First-principles data

Formula & Symmetry & Case & Theory & Remark & WF [eV] & lab value \\
\hline
Pt$_{2}$Nb & - & (110)-oriented film, approximately 10 Å thick, with Ti on the outermost Nb sites & GGA-PBEsol & - & 4.80 & - \\
(1 1 0) tetragonal PdRh$_{4}$Ti$_{5}$ surface & P4/mmm & slab thickness = 8.2 Å & HSE & - & 4.27 & - \\
Nb$_{2}$Ta & - & (001)-oriented film, approximately 10 Å thick, with V on the outermost Nb sites & GGA-PBEsol & - & 3.61 & - \\
(1 1 0) tetragonal Mo$_{5}$W$_{4}$ surface & I4/mmm & slab thickness = 13.3 Å & HSE & - & 4.74 & - \\
CaRuNiSi2 & I-4m2 & (100) surface, 4.0 Å film & GGA-PBEsol & - & 4.25 & - \\
rhombohedral palladium (Pd) & R-3m & (0001) surface, slab thickness = 6.8 Å & rVV10 & - & 5.56 & Pd (Fm-3m): work function = 4.99 eV (value at 0 K, vacuum thermionic emission) \\
ZrHf$_{2}$S$_{4}$Se$_{2}$ & - & vanadium substitutional on Zr in a sheet, 1/4 substitution & GGA-PBEsol & - & 5.90 & - \\
(1 1 0) cubic ZnRhIrSi surface & F-43m & slab thickness = 6.3 Å & GGA-PBEsol & - & 5.08 & - \\
(0 0 1) monoclinic Pt$_{2}$Co$_{5}$ surface & C2/m & slab thickness = 17.1 Å & r²SCAN & - & 4.52 & - \\
ordered In$_{0.25}$Ga$_{0.75}$Se$_{0.75}$S$_{0.25}$ & - & Si substitutional on Ga (Si$_{\mathrm{Ga}}$) (next to 1 In, 1 S and 2 Se) in a sheet, 1/12 substitution & r²SCAN & doubtful & 3.88 & - \\
(1 0 0) tetragonal Zn$_{2}$LaMg$_{2}$ surface & I4/mmm & slab thickness = 4.3 Å & GGA-PBEsol & - & 3.51 & - \\
(1 1 0) cubic SnCoTcTi surface & F-43m & slab thickness = 4.3 Å & AM05 & - & 3.94 & - \\
(1 0 0) tetragonal MnFe$_{2}$GeN surface & I4/mcm & slab thickness = 5.1 Å & r²SCAN & not the ground state; doubtful & 4.08 & - \\
(0 1 0) monoclinic GaNi$_{2}$S$_{3}$ surface & Cc & slab thickness = 5.4 Å & HISS & - & 6.07 & - \\
(100) CaMnNiP₂ surface & I4̄m2 & 5.7 Å slab & LDA & - & 4.19 & - \\
Zn$_{9}$Hf$_{2}$Sc & - & (100)-oriented film, film thickness ~8 Å, plane indexed on the ordered lattice, Hg replacing the outermost Zn atoms & vdW-DF3-opt1 & - & 4.49 & - \\
(11-20) trigonal Au$_{2}$MgSrGe$_{2}$ surface & P-3m1 & slab thickness = 6.6 Å & HSE & - & 3.57 & - \\
(1 1 0) tetragonal Zn$_{2}$Rh$_{3}$Mo surface & P4/mmm & slab thickness = 4.0 Å & optB88-vdW & - & 4.49 & - \\
Hf2Mo3Si4 & P21/c & (010) surface, 10.0 Å film & r²SCAN+SOC & - & 3.79 & - \\
(11-20) hexagonal Sn$_{3}$CuAu$_{2}$ surface & P6$_{3}$22 & slab thickness = 11.1 Å & r²SCAN+D3(BJ) & - & 4.48 & - \\
(1 0 0) tetragonal SnCuAg$_{2}$Te$_{4}$ surface & I-42m & slab thickness = 6.1 Å & BEEF-vdW & - & 5.18 & - \\
(1 0 0) tetragonal Ga$_{5}$Mn$_{2}$Ti surface & I4/mmm & slab thickness = 7.6 Å & HSE & doubtful & 4.44 & - \\
(1 0 0) tetragonal GaIr$_{2}$YSi surface & P4/nmm & slab thickness = 10.2 Å & LDA & - & 4.44 & - \\
rhombohedral ordered Zr$_{0.25}$Ti$_{0.75}$Se$_{2}$ & R-3m & two-dimensional structure, layer count 2 & r²SCAN+rVV10 & - & 5.51 & - \\
(0 0 1) tetragonal Au$_{4}$La surface & I4/mmm & slab thickness = 4.8 Å & r²SCAN+SOC & doubtful & 3.98 & - \\
YCuPb & P63mc & (10-10) surface, 11.8 Å film & r²SCAN+rVV10 & - & 4.46 & - \\
(0 1 0) monoclinic AuSc$_{4}$Se$_{3}$ surface & P2/c & slab thickness = 7.7 Å & HISS & - & 3.47 & - \\
(1 0 0) orthorhombic CuNb$_{2}$Si$_{2}$ surface & Immm & slab thickness = 5.5 Å & r²SCAN & - & 4.45 & - \\
(11-20) hexagonal MoW$_{2}$TaN$_{4}$ surface & P-6m2 & slab thickness = 5.7 Å & r²SCAN+SOC & - & 4.03 & - \\
Fe3Ir & R-3m & (0001) surface, 5.1 Å film & r²SCAN & - & 4.29 & - \\
LaAuAl & Imm2 & (100) surface, 9.2 Å film & GGA-PBEsol & - & 3.53 & - \\
(11-20) hexagonal GaPtCa surface & P-6m2 & slab thickness = 10.7 Å & GGA-PBEsol & - & 3.67 & - \\